Calculated properties

- HBr/Y2O3(111) (bixbyite phase, coverage 9.3 nm⁻², clean starting surface), 1.94 nm² surface cell: r2SCAN+rVV10 (remark: a rebuilt layer, which a real surface needn't reach; from a provisional projection) mean ICOHP of the intact Y–O back bonds before modification, for surface Y bonded to 1 Br of the added atoms -3.58 eV, mean ICOHP of the intact Y–O back bonds after modification, for surface Y bonded to 1 added Br -3.32 eV
- initially bare anatase TiO2(001) surface at an adsorbed HCl coverage of 7.0 nm⁻², 1.28 nm² surface cell: r2SCAN+rVV10 (remark: a rebuilt layer, which a real surface needn't reach; from a provisional projection; the starting surface has a lower form) mean ICOHP of the intact Ti–O back bonds before modification, for surface Ti bonded to 1 Cl of the added atoms -4.77 eV, mean ICOHP of the intact Ti–O back bonds after modification, for surface Ti bonded to 1 added Cl -4.66 eV
- SrTiO3(001) (tetragonal, SrO-terminated), starting from the bare surface, with 2.5 O per square nanometre exchanged for 2 Br apiece, 1.21 nm² surface cell: r2SCAN+rVV10 (remark: a rebuilt layer, which a real surface needn't reach; from a provisional projection) mean ICOHP of the intact Ti–O back bonds before modification, for surface Ti bonded to 1 Br of the added atoms -4.44 eV, mean ICOHP of the intact Ti–O back bonds after modification, for surface Ti bonded to 1 added Br -5.10 eV
- MgO(111) (hydroxylated, initial bridging OH: 13.1 nm⁻², OH replaced by Br: 9.8 nm⁻²), 0.92 nm² surface cell: r2SCAN+rVV10 (remark: a rebuilt layer, which a real surface needn't reach; from a provisional projection) mean ICOHP of the intact Mg–O back bonds before modification, for surface Mg bonded to 1 Br of the added atoms -1.39 eV, mean ICOHP of the intact Mg–O back bonds after modification, for surface Mg bonded to 1 added Br -1.46 eV
- initially bare surface of amorphous Al2O3 with sulfur replacing 7.2 oxygen atoms per square nanometer, 1.11 nm² surface cell: r2SCAN+rVV10 (remark: a rebuilt layer, which a real surface needn't reach; from a provisional projection; one patch of a glass that a learned potential made) initial mean ICOHP of the Al–O back bonds that survive modification, for surface Al that ends up lifted and bonded to 2 added S -5.89 eV, bond-averaged ICOHP after modification between a lifted surface Al bound to 2 added S and the O neighbours to which it is still back-bonded -5.05 eV
- initially bare amorphous InGaZnO4 surface at an adsorbed HCl coverage of 7.7 nm⁻², 1.16 nm² surface cell: r2SCAN+rVV10 (remark: a rebuilt layer, which a real surface needn't reach; from a provisional projection; one patch of a glass that a learned potential made) mean ICOHP of the intact Zn–O back bonds before modification, for surface Zn bonded to 1 Cl of the added atoms -2.29 eV, mean ICOHP of the intact Zn–O back bonds after modification, for surface Zn bonded to 1 added Cl -1.62 eV